MgGaVO4 [P4122]
functional: DFT-r2SCAN
mean spins with what they induce (V): 1.91 μB

tetragonal Ba$_{3}$GeS$_{5}$ [I4/mcm]
functional: r2SCAN+rVV10
mean Bader basin volume (Ba): 26.3 Å³
mean Bader basin volume (Ge): 12.1 Å³
mean Bader basin volume (S): 30.5 Å³

monoclinic La$_{2}$MgFeO$_{6}$ [C2/m]
functional: r2SCAN+U
nearest neighbours (Fe–O): 1.86 Å
nearest neighbours (Mg–O): 2.02 Å
nearest neighbours (La–O): 2.34 Å

monoclinic La$_{3}$Pd$_{2}$In$_{3}$ [C2/m]
functional: DFT-r2SCAN
absorption of a small sphere in water (400 to 700 nm): 22 μm²/μm³
absorption of a small sphere in water (700 to 1350 nm): 5.4 μm²/μm³

Pd6Ag5S [Immm]
functional: DFT-r2SCAN
electrons per atom (filled shells, Pd 4d): 9.4
band centre from the Fermi level (filled shells, Pd 4d): -2.45 eV
electrons per atom (filled shells, Ag 4d): 9.9
band centre from the Fermi level (filled shells, Ag 4d): -4.33 eV
electrons per atom (filled shells, S 3p): 4.3
band centre from the Fermi level (filled shells, S 3p): -5.92 eV

MgMnF4 [P21/c]
functional: r2SCAN+U
electron mass (at 5° from [101]): 0.54 m_e
electron mass (along b): 0.56 m_e
electron mass (at 5° from [10−1]): 0.57 m_e

tetragonal La$_{2}$Ir$_{4}$AuAs$_{3}$ [P$\bar{4}$m2]
functional: DFT-r2SCAN
reflectance (450 nm): 50 %
reflectance (550 nm): 48 %
reflectance (633 nm): 47 %
reflectance (650 nm): 47 %

Na5AcBr8 [I-4]
functional: r2SCAN+rVV10
mean Bader basin volume (Na): 10.1 Å³
mean Bader basin volume (Ac): 24.1 Å³
mean Bader basin volume (Br): 39.2 Å³

Sc4RhIr3 [I4/mmm]
functional: DFT-r2SCAN
remark: metallic, and in good metals electrons carry most of the heat
bulk over shear modulus: 2.40
longitudinal sound speed: 5.00 km/s
transverse sound speed: 2.59 km/s
mean sound speed: 2.90 km/s
Debye temperature: 338 K
minimum lattice thermal conductivity: 0.87 W/(m K)

rhombohedral Cr$_{4}$SnTe$_{8}$ [R$\bar{3}$m]
functional: r2SCAN+rVV10
mean Bader charge (Cr): 0.97 e
mean Bader charge (Sn): 0.84 e
mean Bader charge (Te): -0.59 e

Ca2NiRuO6 [C2/m]
functional: r2SCAN+U
states at the Fermi level: 0.47 per eV per atom

monoclinic La$_{2}$PtCuAu [P2$_{1}$/m]
functional: DFT-r2SCAN
mean Bader basin volume (La): 22.9 Å³
mean Bader basin volume (Pt): 26.0 Å³
mean Bader basin volume (Cu): 16.3 Å³
mean Bader basin volume (Au): 30.7 Å³